Simulation summary

Q: What does DFT (PBEsol) give for Ge2Sb2Te5 (P-1)?
A: The cell parameter a is 5.993 Å, the cell length b is 7.276 Å, the unit-cell edge length c is 7.340 Å, the mass density is 6.400 g cm⁻³, the mean nearest-neighbor separation is 2.874 Å and the smallest interatomic separation is 2.834 Å.
Experimentally, Ge2Sb2Te5 (trigonal, P-3m1) has a density of 6.35 g/cm³ (single crystal, X-ray density).